We ran r2SCAN ΔSCF on an Al atom (bonded to 4 O at 1.83 to 2.01 Å and 2 Mo at 2.80 to 3.14 Å; 2.4 Å into the amorphous Al2O3 from the electrode's outer plane) in a stack of a-Al2O3 with Mo(110) top and bottom electrodes (remark: atoms' shifts narrowly missed their lab check; one small model of the interface; the stack has a lower, rebuilt form; the oxide's binding energies are probably too high) and found that its Fermi-level-referenced Al 2p binding energy (calibrated with one measured line) is 74.16 eV.

We ran DD-r2SCAN on Sb in an interstitial position (Sb(i)) in rutile SnO2 (No. 136) (in the energetically most favorable arrangement on its migration route) (remark: not checked against measurements) and found that its relaxation volume in charge state +3 with the Fermi level at the valence band maximum is 23.6 Å3 and its relaxation volume for q = +3, EF at the CBM is 49.4 Å3.